ZrTiS<sub>2</sub>Se<sub>2</sub> [#156] | HSE (remark: doubtful: the step to a band edge, which was taken from another method's bands, may not hold here) | calculated E<sub>gap</sub>: 0.50 eV
LiAsF6 [R-3] | PBEsol+D3(BJ) | calculated E<sub>gap</sub>: 5.35 eV
GeSiS<sub>2</sub>Se<sub>2</sub> [#5], +1% uniaxial strain along [001] | HSE06@PBE | calculated E<sub>gap</sub>: 2.56 eV
Li<sub>2</sub>TaSbO<sub>6</sub> [#148] | LDA | calculated E<sub>gap</sub>: 2.81 eV
Sc<sub>2</sub>InGaSe<sub>6</sub> [#146], +2% biaxial strain in the (0001) plane | GW (G₀W₀@PBE) | calculated E<sub>gap</sub>: 1.00 eV
alpha-quartz silica [#154], +2.4% biaxial strain in the (10-10) plane | GGA-PBE | calculated E<sub>gap</sub>: 5.45 eV [measured: unstrained SiO2 (quartz, P3121): band gap = 9.0 eV (approximate)]
W<sub>3</sub>MoSe<sub>8</sub> [#25], +1.5% biaxial strain in the (010) plane | HSE06@PBE | calculated E<sub>gap</sub>: 1.20 eV
CuBiH<sub>4</sub> [#65] | r²SCAN+D3(BJ)-ATM | calculated E<sub>gap</sub>: 0.00 eV
ScInN2 [P4/mmm], at 3 GPa | HSEsol | calculated E<sub>gap</sub>: 1.47 eV
Fe3GaBi [R-3m], -0.8% biaxial strain in the (0001) plane | GGA-PBE | calculated E<sub>gap</sub>: 0.00 eV
MgAg<sub>2</sub> [#227] | PBE+D3(BJ) | calculated E<sub>gap</sub>: 0.00 eV
CsCl-type CuZr | r²SCAN+rVV10 | calculated E<sub>gap</sub>: 0.00 eV